Computed values

| crystal | space group | system | theory | remark | result |
|---|---|---|---|---|---|
| trirutile F6Li2Ti | - | neutral V_F defect (site 2 of 2), 36-atom cell, μ_i = μ_i(pure element) | DFT (r2SCAN) | doubtful: it includes the strain energy of another functional's geometry | formation energy 5.32 eV |
| O4SnZr | I4_1/a, No. 88 | - | RPBE | doubtful: it includes the strain energy of another functional's geometry | energy of mixing from SnO2 and ZrO2 in the P42/nmc structure -15.32 meV/atom |